DFT results

[r2SCAN+D3(BJ)-ATM] ScNbRuRh in F-43m, (110) surface, 6.7 Å film: E_surf = 2.11 J m⁻²
[PBEsol] (110) Sc2RhZn surface in P4/mmm, 4.6 Å thick: E_surf = 1.41 J m⁻²
[mBEEF] (11-20) HfZrN surface in P3m1, 4.8 Å thick (remark: doubtful: it includes the strain energy of another functional's geometry): E_surf = 1.98 J m⁻²
[SevenNet-l3i5 (machine-learned potential)] (010) In2PAs surface in Cm, 10.6 Å thick: E_surf = 0.50 J m⁻²
[r2SCAN] (11-20) BaPtZn surface in P6_3/mmc, 6.6 Å thick: E_surf = 0.77 J m⁻²
[PBEsol] (110) NbV2Mo surface in P4/mmm, 6.5 Å thick: E_surf = 2.70 J m⁻²
[r2SCAN] (10-11) Au4InGa2 surface in R-3m, 7.3 Å thick: E_surf = 0.64 J m⁻²
[HISS] (100) Ni4Cu3Zn surface in I4/mmm, 5.9 Å thick (remark: doubtful: it includes the strain energy of another functional's geometry): E_surf = 1.79 J m⁻²